DFT results

crystal, space group, case, method, result
Y1.5Lu0.5O3, Ia-3, random alloy, r2SCAN, mixing energy 2.3 meV/atom; interaction parameter of mixing Ω_mix 0.031 eV per shared site; density 6.09 g/cm³; departure of the cell volume from Vegard's law (positive if larger) 0.0 %
Zr5Ag0.214Al0.786Sb3, P63/mcm, random alloy, r2SCAN, mixing energy -1.3 meV/atom; interaction parameter of mixing Ω_mix -0.069 eV per shared site; net spin magnetization 0.00 μB/atom; density 7.51 g/cm³; departure of the cell volume from Vegard's law (positive if larger) 0.0 %
RuSi0.733Sc0.267, Pm-3m, random alloy, r2SCAN, mixing energy -113.4 meV/atom; interaction parameter of mixing Ω_mix -1.159 eV per shared site; density 8.38 g/cm³; departure of the cell volume from Vegard's law (positive if larger) -0.7 %
Cu0.75Ag0.25AlTe2, I-42d, random alloy, r²SCAN+rVV10, mixing energy 4.7 meV/atom; interaction parameter of mixing Ω_mix 0.099 eV per shared site; density 5.33 g/cm³; departure of the cell volume from Vegard's law (positive if larger) 0.0 %